compound & symmetry & system & theory & result \\
\hline
BaCaIrAgN & Imma & -1% biaxial strain in the (001) plane & BEEF-vdW & cell volume per atom 23.1 Å^3/atom \\
gamma''-NbNi3 & I4/mmm & +1% uniaxial strain along [001] & DFT-HSE06 & calculated band gap 0.00 eV \\
MgCd₂Zn₂Te₅ & I4̄m2 & - & DFT-r2SCAN & lowest zone-centre optic mode frequency (negative when imaginary) 31.60 1/cm \\
Sc₂MoB₆ & P6/mmm & - & DFT-PBEsol & second-order elastic constant C33 401.2 GPa; second-order elastic constant C44 245.8 GPa; Poisson's ratio ν_H in the Hill approximation 0.134; longitudinal sound velocity v_l (polycrystalline) 10.48 km/s; shear sound speed (polycrystalline) 6.814 km/s; Θ_D (elastic) 1064 K \\